formula; symmetry; case; method; remark; energy of substitution [eV]
tetragonal Sr8Sb5Te; I-4; Ba-for-Sr substitution (Ba_Sr) (site 1 of 2), 1 in 16; DFT-LDA; doubtful: it includes the strain energy of another functional's geometry; 0.07
CrB-type ScSi; -; Ir-for-Si substitution (Ir_Si), 1 in 14; MS1; doubtful: it includes the strain energy of another functional's geometry; -0.05
monoclinic Al2Zn3Ag2; C2/m; Cd-for-Al substitution (Cd_Al), 1 in 8; mBEEF; doubtful: it includes the strain energy of another functional's geometry; 0.22
RhIn5; Pmma; Sn substituting for In (site 1 of 4), 1 in 20; HSE06 hybrid DFT; -; 0.15
monoclinic Fe2Cs4O5; C2/c; Zn-for-Fe substitution (Zn_Fe), 1 in 8; r2SCAN+rVV10; "not the ground state; doubtful: it includes the strain energy of another functional's geometry"; 0.81
orthorhombic TiZr3O8; Fmm2; Bi-for-Zr substitution (Bi_Zr) (4-fold site), 1 in 6; r2SCAN meta-GGA; -; 8.79
monoclinic Zn2Cd2S3Te; Pm; Al-for-Zn substitution (Al_Zn) (next to 3 S and 1 Te), 1 in 8; PET-MAD-S 1.6 (machine-learned potential); -; 0.14
In4P2AsSb; Cm; Se substituting for As (site 2 of 2), 1 in 6; mBEEF; doubtful: it includes the strain energy of another functional's geometry; 0.17